DFT results

* trigonal Ge$_2$SSe$_3$ (P3m1, no. 156), Sb incorporated on the Se sublattice (site 1 of 3), 1 in 12: PBE+D3(BJ) density of states within about 0.4 eV of the Fermi level 0.343 states/eV per atom
* tetragonal TiTaNb$_2$C$_4$ (P4mm, no. 99), vanadium incorporated on the Nb sublattice (site 2 of 2), 1 in 8: r2SCAN+SOC density of states within about 0.4 eV of the Fermi level 0.333 states/eV per atom
* orthorhombic MgAl$_2$ (Cmmm, no. 65), neutral Al vacancy defect (site 3 of 3), 36-atom cell: GGA-PBE density of states within about 0.4 eV of the Fermi level 0.426 states/eV per atom
* orthorhombic WTe$_2$, neutral Te vacancy defect (site 3 of 4), 24-atom cell: PBE+D3(BJ) density of states within about 0.4 eV of the Fermi level 0.381 states/eV per atom
* antifluorite Be$_2$B, Ni incorporated on the Be sublattice, 1 in 32: GGA-PBE density of states within about 0.4 eV of the Fermi level 0.240 states/eV per atom
* Sr2Cu6P5 (Fmmm): GGA-PBE density of states within about 0.4 eV of the Fermi level 0.219 states/eV per atom
* rock-salt LaSe (Fm-3m): PBE+D3 density of states within about 0.4 eV of the Fermi level 0.626 states/eV per atom
* monoclinic HfZr$_2$Ti$_2$N$_5$ (C2/m, no. 12), Ta incorporated on the Zr sublattice, 16.7% Ta: GGA-PBEsol density of states within about 0.4 eV of the Fermi level 0.379 states/eV per atom